Task: estimate the r²SCAN+U+rVV10 result for Fe(CO3)(O2) (P1).
Answer: elastic tensor component C11 101 GPa, elastic tensor component C12 74.9 GPa, elastic tensor component C13 36.1 GPa, elastic tensor component C22 184 GPa, elastic tensor component C23 17.2 GPa and elastic tensor component C33 79.7 GPa

Task: estimate the HSE06 result for SrV2(P2O7)2 (No. 2).
Answer: theoretical smallest direct band-gap energy Eg,dir 3.26 eV

Task: estimate the r2SCAN result for La3Pd4Ga4 (No. 71).
Answer: width of the energy range where the principal components of Re ε differ in sign 0.00 eV and average interband contribution to Im(ε) in the 800–2500 nm range 41

Q: What does r2SCAN give for Bi6CdNb3O18 (P1)?
A: The number of electrons in occupied 4d states per Nb atom is 2.5, the occupied Nb 4d band centre relative to the VBM is -3.84 eV, the number of electrons in occupied 2p states per O atom is 4.9 and the occupied O 2p band centre relative to the VBM is -2.52 eV.

Task: estimate the r²SCAN+rVV10 result for ZrNCl (No. 166).
Answer: elastic tensor component C11 179 GPa, elastic tensor component C12 79.2 GPa, elastic tensor component C13 17.2 GPa, elastic tensor component C33 45.5 GPa, elastic tensor component C44 11.1 GPa and elastic tensor component C14 0.1 GPa

Q: What does r2SCAN give for Sc4CoRh2In (No. 166)?
A: The E_f is -0.68 eV atom⁻¹.

Task: estimate the r2SCAN result for LaSbO2Se (No. 63).
Answer: conduction-band effective mass 0.66 m_e

Task: estimate the r2SCAN result for Sr2AuRhO6 (No. 12).
Answer: elastic tensor component C11 142 GPa, elastic tensor component C12 65.1 GPa, elastic tensor component C13 67.2 GPa, elastic tensor component C22 197 GPa, elastic tensor component C23 121 GPa and elastic tensor component C33 265 GPa

Task: estimate the r²SCAN shifted to the HSE06 gap result for La2EuS4 (I-42d).
Answer: refractive index perpendicular to the c axis at 589 nm 3.03 and refractive index at 589 nm for light polarized along c 3.23

Q: What does HSE06 give for Li5WO5 (C2/m)?
A: The theoretical Eg is 1.17 eV.

Task: estimate the r2SCAN result for NaY2OsO6 (No. 14).
Answer: E_hull 14 meV per atom, cohesive energy (E_coh) 6.11 eV atom⁻¹, mass per unit volume 6.59 g/cm³ and E_form (SOC) -2.660 eV atom⁻¹

Q: What does r2SCAN give for Sc2Rh4GaGe (No. 123)?
A: The Sc 3d contribution to N(EF) in states per eV per Sc atom is 0.31, the Rh 4d contribution to N(EF) in states per eV per Rh atom is 0.67, the Ga 4s contribution to N(EF) in states per eV per Ga atom is 0.004, the Ga 4p contribution to N(EF) in states per eV per Ga atom is 0.30, the Ge 4s contribution to N(EF) in states per eV per Ge atom is 0.026 and the Ge 4p contribution to N(EF) in states per eV per Ge atom is 0.52.

Task: estimate the r2SCAN result for Sr2Rh2O7 (No. 227).
Answer: fractional change in magnetic moment per fractional change in volume 0.04 and bulk modulus 154 GPa

Task: estimate the r2SCAN result for Rh5IrPt2 (I4/mmm).
Answer: bandgap calculated with spin–orbit coupling (SOC) 0.00 eV

Q: What does r²SCAN+rVV10 give for MgPuBr4 (No. 10)?
A: The E_hull is 53 meV per atom, the cohesive energy (E_coh) is 3.63 eV atom⁻¹, the mass per unit volume is 5.48 g/cm³ and the E_form (SOC) is -1.666 eV atom⁻¹.

Task: estimate the r²SCAN+rVV10 result for MgInBr3 (Pnma).
Answer: theoretical Eg 2.06 eV